B2 AuMg [Pm-3m], +0.75% biaxial strain in the (001) plane by HSE12+SOC (remark: doubtful: the k-mesh, or the interpolation on it, may be too coarse) -> energy relative to the unstrained cell 0.385 meV/atom, mean in-plane stress, positive in tension 0.804 GPa
SrLaAgSe₃ [Cmcm, orthorhombic] by BEEF-vdW -> mean electron effective mass 1.27 m_e